formula  system  functional  remark  lower bound on the orders of magnitude by which uptake is faster on Ru(0001) than on TiO2 at 150 °C  upper estimate of log10 of the uptake rate on Ru(0001) relative to TiO2 at 150 °C
pair of bare Ru(0001) and, as its reference, amorphous TiO2 with 4.1 OH/nm²  initial uptake of bis(ethylcyclopentadienyl)ruthenium after the inhibitor butanal (100 Pa; a full layer wherever it stays), precursor at 10 Pa  transition-state theory on r2SCAN+rVV10 (no better than guessing on published processes)  this method missed its lab check on sticking probabilities; first steps on ideal surfaces, not a film's selectivity; one patch of a glass that a learned potential made; the limits are for a further step that takes 1 s or no time; this approach missed its lab check on selectivity; uptake on Ru(0001) is rough; uptake on TiO2 is rough  -12.4  1.4